DFT results

TASK predicts that wurtzstannite MnCu2GeS4 (remark: doubtful) has an electron band mass of 1.28 m₀.
PBEsol gives tetragonal La2Na2Si3O10 (space group #139) (-2.4% biaxial strain in (001), no Poisson relaxation) an electron band mass of 1.21 m₀.